Simulation summary

According to r2SCAN+rVV10, the etch step CF4(g) → CF3 (on 1 Ru) + F (on 3 Ru) (CF4 breaking its C-F bond) on bare ruthenium (0001) facet (1.01 nm² supercell) has a ΔZPE of activation from the adsorbed state of -0.10 eV, a ZPE correction to the transition-state energy (vs. separated reactants) of -0.09 eV, a zero-point energy correction to the pre-reaction adsorption energy of 0.01 eV and a ZPE correction to the reaction energy (separated reactants → product) of -0.08 eV.

According to rev-vdW-DF2, SiH4* on Si-terminated C54-TiSi2(111) with 4.4 preadsorbed CH3CH(CH3)O* per nm² (supercell area of 1.36 nm²) (remark: the surface itself rearranges; the layer rearranges into a lower form than its reference; an adsorbed state may be short-lived; it may split as it lands; the search may have missed a lower arrangement of the layer) has a length of the Si–H bond in the adsorbed state of 1.49 Å.

At the ωB97M-V//ωB97X-D3(BJ) level, the gas-phase electron-impact dissociative ionization e + Si2F6 → SiF3SiF2⁺ + F + 2e (parent molecule: hexafluorodisilane) (remark: not checked against measurements) shows a reaction threshold energy from thermochemistry at 0 K of 14.94 eV.

At the TASK on r2SCAN+rVV10 geometries level, 2H-WSe2:N (P63/mmc, 6.25% Se-site substitution, [N] = 2.0×10²¹ cm⁻³) (bulk layered structure, periodically repeated neutral impurities, r2SCAN+rVV10 lattice of the pure host, spin-orbit coupling not included) (remark: not checked against measurements; its carriers are neither clearly free nor bound; the valence band edge is ill-defined) shows a calculated in-gap impurity band centroid above the valence band edge of 0.11 eV, a calculated lower edge of the in-gap impurity band relative to the VBM of -0.38 eV, a calculated E_top − E_VBM for the impurity band in the gap of 1.14 eV, an occupancy of the in-gap impurity band of 50 %, a projection of the in-gap impurity band onto the N atom of 10 % and a proportion of the impurity-induced gap states on the nitrogen atom's nearest neighbours of 62 %.

At the RPBE on rescaled rev-vdW-DF2 geometries level, a layer of atomic N on the Mo(110) surface (5.3 N atoms/nm²) (remark: the same calculation in rev-vdW-DF2 missed its lab check on pure metals) shows a mean adsorption energy per N atom (N taken from gaseous NH3 minus 3/2 H2, negative if exothermic) of -0.66 eV.

According to ωB97M-V//ωB97X-D3(BJ), the gas-phase dissociation SnMe(OH)2⁺ → SnMe(OH) + OH⁺ (remark: not checked against measurements) has a dissociation energy at 0 K of 8.17 eV.

According to ωB97X-D3(BJ), gaseous GeF2Br2 (name: dibromodifluorogermane) has a Hirshfeld charge q(Ge) of 0.52 e, a Hirshfeld charge on each F atom of -0.21 e and a Hirshfeld charge on each Br atom of -0.05 e.

According to LAK on r2SCAN geometries, an O atom (bonded to 4 In; 3.02 Å from the defect) at an O vacancy holding two H (charge 0; as two H on metals; the missing O was bonded to 2 In and 2 Zn; nearest metals In at 2.1 Å, Zn at 2.2 Å, Zn at 2.3 Å, In at 2.3 Å and Zn at 3.3 Å) in non-crystalline In-Zn oxide of metal composition In:Zn = 2:1 (remark: such values missed their lab check; a learned potential made the glass) has a C_Q(¹⁷O) of -2.23 MHz.

According to r2SCAN with half a core hole, an O atom (neighbours Ga at 1.83 Å (which has 4 O), In at 2.13 Å (5 O), In at 2.13 Å (5 O)) in low-density a-InGaZnO4 model with ρ = 5.53 g·cm⁻³ (quenched, defect-free, sample ID 4, 1 eV broadening applied, energy calibrant: measured ZnO peak) (remark: such values missed their lab check; a learned potential made the glass) has a X-ray absorption onset E_onset at the O K edge (0.25 Mb criterion) of 531.72 eV, a centroid energy of the O K-edge absorption spectrum between 528 and 548 eV of 538.83 eV, a X-ray absorption peak energy Ep (O K edge, 1st of 2 peaks) of 533.3 eV and an energy of the 2nd of 2 maxima in the oxygen K-edge X-ray absorption spectrum of 538.3 eV.

According to rev-vdW-DF2, Br* + SiH4* → HBr* + SiH3* on Si-terminated TaSi2(10-12) (remark: this method missed its lab check; only an estimate, as no saddle converged) has a transition-state energy relative to the separately adsorbed reactants of 1.58 eV.

At the DFT-HSE06 level, tetragonal (P42/nmc) HfO2 with Sc on 3.12% of the cation sites and Ta on 3.12% of the cation sites (stress-free, one quasi-random Hf30ScTaO64 cell) (remark: not checked against measurements; the tetragonal cell is distorted, and is tetragonal only on average) shows a smallest pseudocubic lattice constant of 5.066 Å, an intermediate axis length of the pseudocubic unit cell of 5.096 Å and a pseudocubic long-axis length of 5.230 Å.

According to rev-vdW-DF2, CN adsorbed on Al/Sc-terminated Al3Sc(111) (remark: the surface itself rearranges) has an adsorbate net charge from Bader charge analysis of -2.90 e, an adsorption-induced work function change at a coverage of one adsorbate per 1.16 nm² of -0.09 eV and a highest harmonic wavenumber of the adsorbate of 1054 1/cm.

At the DFT-HSE06 level, As_N in free-standing monolayer h-BN shows a preferred charge state when the Fermi level lies at the middle of the band gap of 0.00 e and an only stable charge state of 0.00 e.

At the DFT-r2SCAN level, a freestanding 1.78 nm thick membrane with (11-20) surface orientation, made of Os (osmium) (P63/mmc, no. 194) (13-monolayer film, J ∥ [1-100], 300 K) (remark: not checked against measurements; the relaxation wasn't fully converged; magnetic here, unlike the bulk, perhaps spuriously; functionals differ widely on its moments) shows a ballistic-limit G/W of 14.1 G₀/nm, an area-normalized ballistic conductance of 0.615 ×10¹⁵ S/m², a specific ballistic conductance (G/A) divided by its bulk value of 0.547, a σ/σ_bulk in the constant relaxation time approximation with τ = τ_bulk of 0.236 and a majority-spin fraction of the ballistic conductance of 51 %.

According to PBE0-D3(BJ)//ωB97X-D3(BJ), the gas-phase dissociative ionization e⁻ + V(vinyl)Cl3 → VCl3 + C2H3⁺ + 2 e⁻ (remark: not checked against measurements) has a reaction threshold energy from thermochemistry at 0 K of 10.77 eV.

At the r2SCAN ΔSCF on r2SCAN+rVV10 geometries level, a Cl atom (bonded to Ta; Cl-Ta 2.26 Å; one of 2 alike) of intact adsorbed TaCl5 on a-Al2O3 (7.2 F/nm²) (adsorbed at an areal density of 0.90/nm²) (remark: not checked against measurements; one small patch, and a learned potential made the glass; the surface is metastable, as it has a lower form; a bond of the surface opens) shows a Cl 2p3/2 core-level shift relative to Cl bonded to Ta in gas-phase TaCl5 (heavy-atom neighbor at 2.27 Å) of -0.63 eV, an initial-state part of the Cl 2p3/2 shift (relative to Cl bonded to Ta in gaseous TaCl5, 2.27 Å from its heavy neighbour) of 0.12 eV and a final-state (screening) part of the Cl 2p3/2 shift (relative to Cl bonded to Ta in gaseous TaCl5, 2.27 Å from its heavy neighbour) of -0.75 eV.

According to RPBE on r2SCAN geometries, vacancy-mediated platinum diffusion in WSi2 (tungsten disilicide) (I4/mmm, no. 139) (substitutional on the Si site, paired with V_Si) (remark: the same calculation in r2SCAN missed its lab check; may not be converged with the cell's size) has an activation energy of diffusion at a fixed vacancy concentration of 0.62 eV.

According to r2SCAN on HSE06 geometries, the Sb_Si–V_Si center in c-silicon (charge 0, spin 1/2, about Cs symmetry, nucleus: Si with 4 Si at 2.36 Å, 3.83 Å from the atom with the most spin) (remark: the ground state is unsure) has a ∫(ρ↑ − ρ↓) dV over the atom's Voronoi cell of 0.038 electrons.

At the HSE06 on r2SCAN+rVV10 geometries level, antipolar orthorhombic (Pbca) ZrO2 (clamped to the polar phase's (001) plane at -3% biaxial strain, in its own lowest orientation) (remark: not checked against measurements) shows a highest occupied level relative to that of the polar Pca2_1 film, aligned at the anions of -0.21 eV and a conduction band edge relative to that of the polar Pca21 film, with levels aligned at the anions of -0.19 eV.

According to harmonic transition-state theory on rev-vdW-DF2, the reaction Mo(N(CH3)2)4* → Mo(CH3NCH2)(N(CH3)2)3* + H* on Si-terminated hexagonal MoSi2(10-11) (remark: this method missed its lab check on barriers; the barrier may be too low, as DFT didn't follow the whole path) has a base-10 logarithm of the forward reaction rate constant in s⁻¹ at 200 °C of 4.8, a base-10 logarithm of the forward reaction rate constant in s⁻¹ at 300 °C of 6.6, a base-10 logarithm of the forward reaction rate constant in s⁻¹ at 400 °C of 7.8, a log10 kb (s⁻¹ per site, unit coverages) at 300 °C of 2.3 and a log10 of the reaction probability per incident gas molecule at 300 °C of 0.0.

According to harmonic transition-state theory on rev-vdW-DF2, the dissociation of adsorbed CH2C(C)CCH into adsorbed CH2CC and adsorbed CHC on the Ru/Si-terminated (110) surface of CsCl-type RuSi (remark: this method missed its lab check on barriers) has a base-10 logarithm of the forward reaction rate constant in s⁻¹ at 200 °C of 1.4, a base-10 logarithm of the forward reaction rate constant in s⁻¹ at 300 °C of 3.6, a base-10 logarithm of the forward reaction rate constant in s⁻¹ at 400 °C of 5.2 and a log10 kb (s⁻¹ per site, unit coverages) at 300 °C of 3.2.

At the rev-vdW-DF2 level, the reaction SiCl2F* → SiCl2* + F* on Co/Si-terminated CoSi(100) (remark: this method missed its lab check) shows an activation energy from the adsorbed reactant of 0.46 eV.

At the optB88-vdW//rev-vdW-DF2 level, the reaction AlH3F* + TaF4* → TaHF4* + AlH2F* on Al-terminated Al3Ta(110) (remark: this method puts whole depositions too far uphill) shows a reaction energy with each species adsorbed separately of -0.27 eV.

According to harmonic transition-state theory on r2SCAN+rVV10//rev-vdW-DF2, the formation of MoNF5* and H* from Mo(NH)F5* on the Mo/N-terminated β-Mo2N(001) slab (remark: the same calculation in rev-vdW-DF2 missed its lab check on barriers; may include the slab's own magnetism) has a base-10 logarithm of the forward reaction rate constant in s⁻¹ at 200 °C of 4.4, a base-10 logarithm of the forward reaction rate constant in s⁻¹ at 300 °C of 5.8, a base-10 logarithm of the forward reaction rate constant in s⁻¹ at 400 °C of 6.9 and a log10 kb (s⁻¹ per site, unit coverages) at 300 °C of -1.1.